Task: estimate the GGA-PBE result for ZnMgSi2O6 [P2/m] (2 + 2 superlattice).
Answer: theoretical density 4.090 g/cc, average nearest-neighbor distance 1.773 angstrom, unit-cell parameter a 5.898 angstrom, unit-cell parameter b 2.862 angstrom, c lattice constant 11.91 angstrom and β (conventional cell) 102.4 degrees

Task: estimate the r²SCAN result for W2NbTaGe2Si6 [Pc] (2 + 2 superlattice).
Answer: theoretical density 9.200 g/cc, average nearest-neighbor distance 2.638 angstrom, unit-cell parameter a 6.557 angstrom, unit-cell parameter b 6.531 angstrom, c lattice constant 8.684 angstrom and β (conventional cell) 112.0 degrees